Calculations on the reaction of H2O with SiH2(OH)(SiH3) in water to give SiH(OH)2(SiH3) and H2 (1 molar in pure water, molecules treated as undissociated, explicit solvent omitted) with r2SCAN-D4/SMD//B3LYP-D4 (remark: checked against only a few measurements) yield a ΔG of reaction (25 °C) of -82.7 kJ/mol. Calculations on the aqueous transformation of the reactants H2O and Ga(OH)2(NHGaF(OH)(H2O))(H2O) into the products Ga(OH)2(NH2)(H2O) and GaF(OH)2(H2O) (1 molar in pure water, molecules treated as undissociated, explicit solvent omitted) with PBE0-D3(BJ)/SMD//B3LYP-D4 (remark: checked against only a few measurements) yield a ΔG of reaction (25 °C) of 1.9 kJ/mol. With ωB97M-V/SMD//B3LYP-D4, we obtain for the reaction CH3C(O)OOH(aq) + Si(OH)3(Si(SiH3)3)(aq) → CH3COOH(aq) + Si(OH)3(OSi(SiH3)3)(aq) (1 molar in pure water, molecules treated as undissociated, explicit solvent omitted) (remark: checked against only a few measurements) a ΔG of reaction (25 °C) of -510.7 kJ/mol and an electronic reaction energy ΔE of -517.7 kJ/mol. With DLPNO-CCSD(T)/CBS//B3LYP-D4 plus ωB97M-V/SMD solvation, we obtain for the reaction of H2O with GeF2(OH)(OSiH3) in water to give SiH3(OH) and GeF2(OH)2 (1 molar in pure water, molecules treated as undissociated, explicit solvent omitted) (remark: checked against only a few measurements) a ΔG of reaction (25 °C) of -4.8 kJ/mol. Calculations on H3PO4 + Si(OH)3(OSiF(OH)2) → Si(OH)3(OP(O)(OH)2) + SiF(OH)3 (aqueous phase) (1 molar in pure water, molecules treated as undissociated, explicit solvent omitted) with DLPNO-CCSD(T)/CBS//B3LYP-D4 plus ωB97M-V/SMD solvation (remark: checked against only a few measurements) yield a ΔG of reaction (25 °C) of 9.6 kJ/mol. Calculations on the conversion of [SiF3(SiH2BH3)]⁻ and HF to [SiH3(BH3)]⁻ and SiF4 in water (1 molar in pure water, molecules treated as undissociated, explicit solvent omitted) with ωB97M-V/C-PCM//B3LYP-D4 (remark: checked against only a few measurements; continuum solvation is poor at so high a charge) yield a ΔG of reaction (25 °C) of -105.6 kJ/mol. Calculations on the reaction of S(O)2(OH)(OOH) with GeH(GeH3)3 in water to give H2SO4 and Ge(OH)(GeH3)3 (1 molar in pure water, molecules treated as undissociated, explicit solvent omitted) with PBE0-D3(BJ)/SMD//B3LYP-D4 (remark: checked against only a few measurements) yield a ΔG of reaction (25 °C) of -365.7 kJ/mol. Calculations on the reaction of HOCl with SiH2(OH)(SiH3) in water to give HCl and SiH2(OH)(OSiH3) (1 molar in pure water, molecules treated as undissociated, explicit solvent omitted) with r2SCAN-D4/SMD//B3LYP-D4 (remark: checked against only a few measurements) yield a ΔG of reaction (25 °C) of -443.8 kJ/mol. With LC-ωPBE-D3(BJ)/SMD//B3LYP-D4, we obtain for CH3COOH + Si(OH)3(OSiF3) → SiF3(OC(O)(CH3)) + Si(OH)4 in water (1 molar in pure water, molecules treated as undissociated, explicit solvent omitted) (remark: checked against only a few measurements) a ΔG of reaction (25 °C) of 42.9 kJ/mol.